Simulation summary

- near-interface O vacancy with 2 incorporated H atoms in an amorphous Al$_{2}$O$_{3}$/bixbyite In$_{2}$O$_{3}$(001) stack, in bixbyite In$_{2}$O$_{3}$, 2.4 Å from interface 1: TASK (remark: one site in one model; the passivant doesn't stay bonded at the defect; a nearby site is lower; a lower state of another sort isn't counted; its depth differs with its charge; the same calculation in HSE06 missed its lab check) E$_{V}$-referenced ε(+4/+2) of bixbyite In$_{2}$O$_{3}$ 1.26 eV